Task: estimate the SevenNet-0 (machine-learned potential) result for the dilithium oxide (111) surface (No. 225) (7.9 Å thick film).
Answer: surface energy per unit area 0.5 J/m^2